DFT results

formula  system  functional  remark  result
the reaction Mo(N(CH3)2)4* → Mo(N(CH3)2)3* + N(CH3)2* on Mo(110) precovered with 4.6 H per nm²  1.75 nm² cell  optB88-vdW//rev-vdW-DF2  the same calculation in rev-vdW-DF2 missed its lab check on clean surfaces' barriers; the top lies below the separated reactants or products  ETS − EIS, with the adsorbed reactant as initial state -0.01 eV; transition-state energy relative to the gas-phase reactant -3.81 eV; difference in gas-referenced transition-state energy between the covered and clean surfaces (covered − clean) 0.13 eV
NH2/NH-terminated amorphous Si3N4 (4.3 NH2/nm², 4.3 NH/nm²)  reaction Ru(tmm)(CO)3 → Ru(tmm)(CO)2* + CO (Ru(tmm)(CO)3 = tricarbonyl(trimethylenemethane)ruthenium) at a full inhibitor layer of CF3COOH (bound by CF3COOH + NH2* → C2O2F3* + NH3; 3.4 per nm²), less one molecule per cell,, 1.16 nm² cell  HSE06-D3(BJ)//r2SCAN+rVV10  not checked against measurements; its edge-sharing tetrahedra may be unusually reactive; one patch of a glass that a learned potential made; the slab has a lower form  reaction energy from the separated reactants to the adsorbed products 0.62 eV; overall energy change of reaction from isolated reactants to isolated products 0.77 eV